First-principles data

PET-OMat-S (machine-learned potential) gives Hf3Bi2 in R-3m a compression modulus of 78 GPa.
PET-MAD-S 1.6 (machine-learned potential) gives Ti4BN3 in Pm-3m a compression modulus of 252 GPa.
LDA gives Sn4PbSi3 in R3m a compression modulus of 54 GPa.
PBEsol predicts that Ba2Pb2As2O in I4/mmm has a compression modulus of 48 GPa.